Calculated properties

[rev-vdW-DF2] AlH2Cl* on Al/Ni-terminated NiAl(110) (remark: this method missed its lab check on binding energies): harmonic free energy of adsorption at 10 Pa (200 °C) = -0.69 eV, harmonic free energy of adsorption at 10 Pa (300 °C) = -0.44 eV, harmonic free energy of adsorption at 10 Pa (400 °C) = -0.19 eV
[optB88-vdW//rev-vdW-DF2] SiCl3CH3 adsorbed on Si-terminated MnP-type RhSi(011) (axes b < a < c) (remark: the same calculation in rev-vdW-DF2 missed its lab check on binding energies): harmonic free energy of adsorption at 10 Pa (200 °C) = 0.62 eV, harmonic free energy of adsorption at 10 Pa (300 °C) = 0.85 eV, harmonic free energy of adsorption at 10 Pa (400 °C) = 1.09 eV
[RPBE//rev-vdW-DF2] AlFI2 adsorbed on Al-terminated γ-TiAl(110) (remark: the same calculation in rev-vdW-DF2 missed its lab check on binding energies; some starts fell apart, so it may be short-lived): harmonic free energy of adsorption at 10 Pa (200 °C) = -0.13 eV, harmonic free energy of adsorption at 10 Pa (300 °C) = 0.14 eV, harmonic free energy of adsorption at 10 Pa (400 °C) = 0.41 eV
[optB88-vdW//rev-vdW-DF2] Co(CO)3(NO) adsorbed on the Co(0001) surface (remark: the same calculation in rev-vdW-DF2 missed its lab check on binding energies; a ligand is bound by another atom than usual; some starts fell apart, so it may be short-lived): harmonic free energy of adsorption at 10 Pa (200 °C) = -1.27 eV, harmonic free energy of adsorption at 10 Pa (300 °C) = -0.95 eV, harmonic free energy of adsorption at 10 Pa (400 °C) = -0.64 eV
[RPBE//rev-vdW-DF2] MoCl4 adsorbed on Si-terminated t-MoSi2(112) (remark: the same calculation in rev-vdW-DF2 missed its lab check on binding energies): harmonic free energy of adsorption at 10 Pa (200 °C) = 0.24 eV, harmonic free energy of adsorption at 10 Pa (300 °C) = 0.51 eV, harmonic free energy of adsorption at 10 Pa (400 °C) = 0.79 eV
[RPBE//rev-vdW-DF2] cyclo[C(CH(CH3)2)CH2CH2C(CH3)CHCH](ads) on Ru(10-15) (remark: the same calculation in rev-vdW-DF2 missed its lab check on binding energies): harmonic free energy of adsorption at 10 Pa (200 °C) = 0.34 eV, harmonic free energy of adsorption at 10 Pa (300 °C) = 0.65 eV, harmonic free energy of adsorption at 10 Pa (400 °C) = 0.96 eV
[rev-vdW-DF2] HI* on N/Ti-terminated TiN(100) (remark: this method missed its lab check on binding energies): harmonic free energy of adsorption at 10 Pa (200 °C) = 0.69 eV, harmonic free energy of adsorption at 10 Pa (300 °C) = 0.90 eV, harmonic free energy of adsorption at 10 Pa (400 °C) = 1.11 eV
[rev-vdW-DF2] SiBr3Cl adsorbed on the Si-terminated TaSi2(10-12) surface (remark: this method missed its lab check on binding energies): harmonic free energy of adsorption at 10 Pa (200 °C) = 0.80 eV, harmonic free energy of adsorption at 10 Pa (300 °C) = 1.06 eV, harmonic free energy of adsorption at 10 Pa (400 °C) = 1.32 eV
[r2SCAN+rVV10//rev-vdW-DF2] AlH2(Me-amd)(ads) on Ni(111), Me-amd: N,N'-dimethylacetamidinate (remark: the same calculation in rev-vdW-DF2 missed its lab check on binding energies; some starts fell apart, so it may be short-lived): harmonic free energy of adsorption at 10 Pa (200 °C) = -0.87 eV, harmonic free energy of adsorption at 10 Pa (300 °C) = -0.55 eV, harmonic free energy of adsorption at 10 Pa (400 °C) = -0.24 eV
[rev-vdW-DF2] CH3C(CH3)NH adsorbed on the W(110) surface (remark: this method missed its lab check on binding energies): harmonic free energy of adsorption at 10 Pa (200 °C) = -0.90 eV, harmonic free energy of adsorption at 10 Pa (300 °C) = -0.61 eV, harmonic free energy of adsorption at 10 Pa (400 °C) = -0.32 eV
[r2SCAN+rVV10//rev-vdW-DF2] H2 adsorbed on Mo(321) (remark: the same calculation in rev-vdW-DF2 missed its lab check on binding energies): harmonic free energy of adsorption at 10 Pa (200 °C) = 0.39 eV, harmonic free energy of adsorption at 10 Pa (300 °C) = 0.59 eV, harmonic free energy of adsorption at 10 Pa (400 °C) = 0.78 eV
[rev-vdW-DF2] atomic Cl adsorbed on Al/Rh-terminated RhAl(110) (remark: this method missed its lab check on binding energies): harmonic free energy of adsorption at 10 Pa (200 °C) = -2.56 eV, harmonic free energy of adsorption at 10 Pa (300 °C) = -2.35 eV, harmonic free energy of adsorption at 10 Pa (400 °C) = -2.15 eV
[optB88-vdW//rev-vdW-DF2] CoI2 adsorbed on the Si-terminated CoSi2(111) surface (remark: the same calculation in rev-vdW-DF2 missed its lab check on binding energies): harmonic free energy of adsorption at 10 Pa (200 °C) = -2.39 eV, harmonic free energy of adsorption at 10 Pa (300 °C) = -2.11 eV, harmonic free energy of adsorption at 10 Pa (400 °C) = -1.83 eV
[rev-vdW-DF2] cyclo[CH2CH2CH2CHCH] adsorbed on N-terminated ε-TaN(10-11) (remark: this method missed its lab check on binding energies): harmonic free energy of adsorption at 10 Pa (200 °C) = -0.67 eV, harmonic free energy of adsorption at 10 Pa (300 °C) = -0.39 eV, harmonic free energy of adsorption at 10 Pa (400 °C) = -0.11 eV
[rev-vdW-DF2] N2 adsorbed on Si-terminated HfSi(210) (axes b < c < a) (remark: this method missed its lab check on binding energies): harmonic free energy of adsorption at 10 Pa (200 °C) = 0.34 eV, harmonic free energy of adsorption at 10 Pa (300 °C) = 0.55 eV, harmonic free energy of adsorption at 10 Pa (400 °C) = 0.75 eV
[r2SCAN+rVV10//rev-vdW-DF2] CH3CHNCH3 adsorbed on Al-terminated θ-CuAl2(001) (remark: the same calculation in rev-vdW-DF2 missed its lab check on binding energies): harmonic free energy of adsorption at 10 Pa (200 °C) = -1.01 eV, harmonic free energy of adsorption at 10 Pa (300 °C) = -0.72 eV, harmonic free energy of adsorption at 10 Pa (400 °C) = -0.43 eV
[RPBE//rev-vdW-DF2] Ir(CH2CHCH2)(CO)3 adsorbed on Ir(111) (remark: the same calculation in rev-vdW-DF2 missed its lab check on binding energies; a bond is so stretched that an adsorbate may be little more than its pieces; a ligand is bound by another atom than usual; some starts fell apart, so it may be short-lived): harmonic free energy of adsorption at 10 Pa (200 °C) = -0.19 eV, harmonic free energy of adsorption at 10 Pa (300 °C) = 0.14 eV, harmonic free energy of adsorption at 10 Pa (400 °C) = 0.46 eV
[r2SCAN+rVV10//rev-vdW-DF2] MoF3 adsorbed on the Si-terminated Mo3Si(110) surface (remark: the same calculation in rev-vdW-DF2 missed its lab check on binding energies): harmonic free energy of adsorption at 10 Pa (200 °C) = -2.22 eV, harmonic free energy of adsorption at 10 Pa (300 °C) = -1.94 eV, harmonic free energy of adsorption at 10 Pa (400 °C) = -1.66 eV
[r2SCAN+rVV10//rev-vdW-DF2] Al(CH3CH(CH2)CH3)3 adsorbed on Al/Sc-terminated Al3Sc(111) (remark: the same calculation in rev-vdW-DF2 missed its lab check on binding energies): harmonic free energy of adsorption at 10 Pa (200 °C) = -0.13 eV, harmonic free energy of adsorption at 10 Pa (300 °C) = 0.17 eV, harmonic free energy of adsorption at 10 Pa (400 °C) = 0.47 eV
[rev-vdW-DF2] CH3CH2NHCH3 adsorbed on the Rh(111) surface (remark: this method missed its lab check on binding energies): harmonic free energy of adsorption at 10 Pa (200 °C) = -0.10 eV, harmonic free energy of adsorption at 10 Pa (300 °C) = 0.16 eV, harmonic free energy of adsorption at 10 Pa (400 °C) = 0.42 eV
[rev-vdW-DF2] Al(N(CH3)2)2(EtCp) adsorbed on Al/Ir-terminated IrAl(110) (remark: this method missed its lab check on binding energies): harmonic free energy of adsorption at 10 Pa (200 °C) = -1.88 eV, harmonic free energy of adsorption at 10 Pa (300 °C) = -1.52 eV, harmonic free energy of adsorption at 10 Pa (400 °C) = -1.17 eV
[optB88-vdW//rev-vdW-DF2] WO2I2 adsorbed on Si-terminated t-WSi2(112) (remark: the same calculation in rev-vdW-DF2 missed its lab check on binding energies; the surface itself rearranges; some starts fell apart, so it may be short-lived): harmonic free energy of adsorption at 10 Pa (200 °C) = -1.74 eV, harmonic free energy of adsorption at 10 Pa (300 °C) = -1.45 eV, harmonic free energy of adsorption at 10 Pa (400 °C) = -1.15 eV
[optB88-vdW//rev-vdW-DF2] cyclo[C(CH2CH3)(SiH3)CHCHCHCH] adsorbed on Ni/Si-terminated NiSi(010) (axes b < a < c) (remark: the same calculation in rev-vdW-DF2 missed its lab check on binding energies): harmonic free energy of adsorption at 10 Pa (200 °C) = -0.94 eV, harmonic free energy of adsorption at 10 Pa (300 °C) = -0.60 eV, harmonic free energy of adsorption at 10 Pa (400 °C) = -0.27 eV
[optB88-vdW//rev-vdW-DF2] Ni(EtCp)2 adsorbed on Ni-terminated δ-Ni2Si(100) (axes b < a < c) (remark: the same calculation in rev-vdW-DF2 missed its lab check on binding energies): harmonic free energy of adsorption at 10 Pa (200 °C) = -0.55 eV, harmonic free energy of adsorption at 10 Pa (300 °C) = -0.23 eV, harmonic free energy of adsorption at 10 Pa (400 °C) = 0.09 eV
[rev-vdW-DF2] AlH2I* on Al/Co-terminated CoAl(110) (remark: this method missed its lab check on binding energies; some starts fell apart, so it may be short-lived): harmonic free energy of adsorption at 10 Pa (200 °C) = -2.39 eV, harmonic free energy of adsorption at 10 Pa (300 °C) = -2.14 eV, harmonic free energy of adsorption at 10 Pa (400 °C) = -1.89 eV
[r2SCAN+rVV10//rev-vdW-DF2] TaCl4 adsorbed on the Al-terminated Al3Ta(110) surface (remark: the same calculation in rev-vdW-DF2 missed its lab check on binding energies; the program warned about an electronic state): harmonic free energy of adsorption at 10 Pa (200 °C) = -1.95 eV, harmonic free energy of adsorption at 10 Pa (300 °C) = -1.66 eV, harmonic free energy of adsorption at 10 Pa (400 °C) = -1.38 eV
[r2SCAN+rVV10//rev-vdW-DF2] surface species SiH3N(C(CH3)(NCH3))(CH3) on mixed-terminated (Co/Si) CoSi(100) (remark: the same calculation in rev-vdW-DF2 missed its lab check on binding energies; some starts fell apart, so it may be short-lived; the slab's lower magnetic state isn't used): harmonic free energy of adsorption at 10 Pa (200 °C) = -1.45 eV, harmonic free energy of adsorption at 10 Pa (300 °C) = -1.12 eV, harmonic free energy of adsorption at 10 Pa (400 °C) = -0.79 eV
[r2SCAN+rVV10//rev-vdW-DF2] AlCpCl2 adsorbed on Al-terminated Al3Ti(110) (remark: the same calculation in rev-vdW-DF2 missed its lab check on binding energies): harmonic free energy of adsorption at 10 Pa (200 °C) = -0.78 eV, harmonic free energy of adsorption at 10 Pa (300 °C) = -0.50 eV, harmonic free energy of adsorption at 10 Pa (400 °C) = -0.23 eV
[r2SCAN+rVV10//rev-vdW-DF2] surface-bound CH3 on silicon-terminated C54-TiSi2(111) (remark: the same calculation in rev-vdW-DF2 missed its lab check on binding energies): harmonic free energy of adsorption at 10 Pa (200 °C) = -0.83 eV, harmonic free energy of adsorption at 10 Pa (300 °C) = -0.59 eV, harmonic free energy of adsorption at 10 Pa (400 °C) = -0.35 eV
[rev-vdW-DF2] H2O adsorbed on the Al-terminated RuAl(100) surface (remark: this method missed its lab check on binding energies): harmonic free energy of adsorption at 10 Pa (200 °C) = 0.50 eV, harmonic free energy of adsorption at 10 Pa (300 °C) = 0.72 eV, harmonic free energy of adsorption at 10 Pa (400 °C) = 0.93 eV
[rev-vdW-DF2] cyclic fragment cyclo[C(CH3)CH2CH2CH2CH] on the Si-terminated PtSi(011) slab (cell axes b < a < c) (remark: this method missed its lab check on binding energies): harmonic free energy of adsorption at 10 Pa (200 °C) = -0.35 eV, harmonic free energy of adsorption at 10 Pa (300 °C) = -0.06 eV, harmonic free energy of adsorption at 10 Pa (400 °C) = 0.23 eV
[optB88-vdW//rev-vdW-DF2] CH3 adsorbed on the Cu(111) surface (remark: the same calculation in rev-vdW-DF2 missed its lab check on binding energies): harmonic free energy of adsorption at 10 Pa (200 °C) = -0.35 eV, harmonic free energy of adsorption at 10 Pa (300 °C) = -0.11 eV, harmonic free energy of adsorption at 10 Pa (400 °C) = 0.12 eV